r2SCAN predicts that an O atom (bonded to 2 Ga and 1 Zn; 3.30 Å from the defect) at interstitial H (charge +1; as a hydroxyl; nearest metals Zn at 2.4 Å, Zn at 2.5 Å, In at 2.6 Å, Ga at 2.9 Å and In at 3.0 Å) in amorphous InGaZnO4 quenched at 3 K/ps (remark: such values missed their lab check; a learned potential made the glass; includes a lasting rearrangement of the glass) has a quadrupole coupling C_Q of ¹⁷O of 5.10 MHz and a field-gradient asymmetry η of 0.75.